Calculated properties

We ran r2SCAN+rVV10 on one He atom in amorphous HfO2 (at one cell's bottleneck, in a ring of 4 Hf and 4 O atoms, centred 1.38 Å from the nearest atom of the undisturbed glass, closest contact He to O 1.94 Å) (remark: not checked against measurements; a learned potential made the glass; bonds of the glass change) and found that its bottleneck energy of the easiest permeation path through the glass, relative to the permeant in vacuum is 2.25 eV, its activation energy for diffusion, from the most stable site to the top of the easiest path through the glass is 1.86 eV and its zero-point contribution to the permeation barrier is 0.09 eV.

When a vacancy–copper defect pair (V$_{\mathrm{O}}$–Cu$_{\mathrm{Zn}}$) in zincite (zinc oxide) (charge +2, spin 1/2, about Cs symmetry, nucleus: O with 1 Cu at 1.89 Å and 3 Zn at 1.99 to 2.02 Å, 1.89 Å from the atom with the most spin) is calculated with HSE06, the principal component of A(¹⁷O) with the smallest absolute value is -24.3 MHz, the ¹⁷O principal hyperfine coupling constant (middle by magnitude) is -24.6 MHz, the ¹⁷O HFC principal value A$_{ii}$ (greatest in magnitude) is -81.9 MHz and the A$_{iso}$^core(¹⁷O) is 15.5 MHz.

We ran rev-vdW-DF2 on an ordered monolayer of the thiol C12H26S (R-SH → RS* + ½ H2, R = dodecyl) on bare Cu(111) (4.55 molecules per nm², 1 per cell) (remark: this kind of calculation missed its lab check; without the metal adatoms that real thiolates bind; such changes were mostly too negative) and found that its work function change upon coating is -1.10 eV.

When CrB-type HfAl (DFT-r2SCAN optimised structure, a$_{0}$ < c$_{0}$ < b$_{0}$) is calculated with LAK, the ballistic conductance per unit area across the (111) plane is 0.733 ×10¹⁵ S/m².

We ran RPBE ΔSCF on r2SCAN+rVV10 geometries on a Si atom (in Cl2HSi; bonded to H and 2 Cl, and to Si of the surface) of reacted SiHCl3 (split into Cl2HSi (on Si and Ti) and Cl (on Ti)) on clean (001)-oriented C54 TiSi$_{2}$ surface (at a coverage of 0.64/nm²) (remark: not checked against measurements; the thin slab distorts; the surface is metastable, as it has a lower form; other products may be lower) and found that its Si 2p3/2 core-electron binding energy shift (ΔCEBE) relative to Si attached to H and 3 Cl in an isolated SiHCl$_{3}$ molecule, after adding the adsorbate-free slab's work function is -4.08 eV.

When atomic O adsorbed on fluorinated bixbyite In2O3(111), with 3.4 bridging F per nm² (coverage 0.56 per nm²) is calculated with RPBE-D3//r2SCAN+rVV10 (remark: not checked against measurements; a bond of the surface opens), the energy of adsorption, negative when adsorption is favorable is -1.85 eV and the E$_{ads}$ (vs. ½ O$_{2}$) is 1.04 eV.

We ran HSE06 on a regular Si-O bond near the interface of Al2O3 on Si(001) (0.0 Å into the Si from interface 1, the upper (001) face of Si against Al2O3, total charge 0, reaction: Si-O + H2O → Si-OH + H-O) (remark: one path at one site in one model; the bonds that change differ from those named; not checked against measurements) and found that its E$_{IS}$ − E(site⁰) − E(H$_{2}$O, gas) is -0.03 eV, its energy at the top of the minimum-energy path relative to the unreacted neutral site and isolated H$_{2}$O is 2.12 eV and its final-state energy relative to the isolated neutral site and gas-phase H$_{2}$O is 1.18 eV.

When a Ga atom (bonded to 4 O; 2.48 Å from the defect) at interstitial H (charge -1; as a hydroxyl; nearest metals Zn at 2.4 Å, Zn at 2.4 Å, Ga at 2.5 Å, Zn at 2.6 Å and Ga at 2.8 Å) in amorphous 4:2:3 indium-gallium-zinc oxide is calculated with HSE06 on r2SCAN geometries (remark: such values missed their lab check; a learned potential made the glass; it may ionize in a larger cell; metals trap two of the electrons, and in HSE06 such forms are almost never as stable as charge +1), the ⁷¹Ga quadrupolar coupling constant C_Q is -15.4 MHz.